Simulation summary

DFT (r2SCAN) gives calcium iridate (CaIrO3) (#167) a Curie temperature of 261 K. r2SCAN with HSE06 band edges predicts that a Gd substitutional on Cu in CuAu-ordered copper aluminum disulfide (at the allowed chemical potentials that minimize its formation energy) has a formation energy with Fermi level at valence band top (charge +2) of 0.77 eV. HSE06 + spin-orbit coupling predicts that Ag3AsO4 (C2/c) has a undoped Seebeck coefficient (best conducting, 600 K) of -754 μV/K, a undoped Seebeck coefficient (second, 600 K) of -736 μV/K and a undoped Seebeck coefficient (third, 600 K) of -718 μV/K. r2SCAN + spin-orbit coupling predicts that K4PdP2S8 (P-1) has a undoped Seebeck coefficient (second, 900 K) of -117 μV/K. r2SCAN + spin-orbit coupling gives BaBi2O5 (#63) (remark: The undoped crystal's own electrons and holes change the coefficient by 10 μV/K or more up to 10²⁰ per cm³ at 300 K, up to 10²¹ at 600 K and up to 10²¹ at 900 K, and the second set's often at heavier doping and lower temperature too. Those values, of which some even have their sign reversed, hang on the overlap, and on giving electrons and holes the same relaxation time. r2SCAN can close a real gap. HSE06 gives these bands no gap) a undoped Seebeck coefficient (c, 900 K) of -19 μV/K. DFT (r2SCAN) predicts that 193Ir Mössbauer spectroscopy of TiIrAl (#194) has a quadrupole splitting (Ir) of 3.78 mm/s, a field gradient Vzz (Ir) of 24.5 ×10²¹ V/m² and a field gradient's asymmetry (Ir) of 0.00. r2SCAN+U+rVV10 predicts that CuOs2F12 (#2) has a field gradient Vzz (Cu) of 25.0 ×10²¹ V/m², a field gradient Vzz (Os) of -8.30 ×10²¹ V/m² and a field gradient's asymmetry (Os) of 0.79. r2SCAN with HSE06 band edges gives a Sr interstitial in Sr2Bi2O7 (#74) (remark: further charges may be stable) a transition level above valence band (+1/0) of 1.66 eV. DFT (r2SCAN) gives strontium sulfate (SrSO4) (#181) (temperature: 300 K) a lattice thermal conductivity (c) of 4.7 W/(m K). Measurements on SrSO4 (celestite, Pnma) find a thermal conductivity of 1.88 W/(m K) (single crystal, 273 K, crystal orientation unknown). r2SCAN+rVV10 predicts that Li2HgGa2Br6 (#2) has a quadrupole coupling size (Hg) of 89.4 MHz and a highest NQR line (Hg) of 47.3 MHz. r2SCAN + spin-orbit coupling predicts that La2FeRu2 (#71) has a magnetic anisotropy constant of 0.011 MJ/m³ and a magnetic anisotropy energy of 0.0070 meV per magnetic atom. DFT (r2SCAN) gives Zr3NiIr2Ga3 (#189) a field gradient Vzz (Ir) of 43.2 ×10²¹ V/m², a field gradient's asymmetry (Ir) of 0.00, a quadrupole coupling size (Ir) of 853 MHz and a highest NQR line (Ir) of 427 MHz. r2SCAN+rVV10 gives Pd(SO4)2 (#12) (temperature: 600 K) a lattice thermal conductivity (a) of 1.2 W/(m K), a lattice thermal conductivity (b) of 0.44 W/(m K) and a lattice thermal conductivity (c) of 8.0 W/(m K). hybrid DFT (HSE06) gives a Ga monovacancy in Zr2Pt2GaBi (#122) a transition level above valence band (+1/0) of 0.35 eV, a transition level below conduction band (+1/0) of 0.90 eV, a transition level above valence band (0/-1) of 0.73 eV, a transition level below conduction band (0/-1) of 0.52 eV, a transition level above valence band (-1/-2) of 0.75 eV and a transition level below conduction band (-1/-2) of 0.49 eV. DFT (r2SCAN) gives 189Os Mössbauer spectroscopy of RaCaOsO6 (#149) a quadrupole coupling (Os) of -1.78 mm/s, a field gradient Vzz (Os) of -2.50 ×10²¹ V/m² and a field gradient's asymmetry (Os) of 0.00. r2SCAN+U gives Sr2AlMoO6 (#139) a rms displacement along one axis at 0 K (Sr) of 0.040 Å, a rms displacement along one axis at 0 K (Al) of 0.042 Å, a rms displacement along one axis at 0 K (Mo) of 0.029 Å and a rms displacement along one axis at 0 K (O) of 0.058 Å.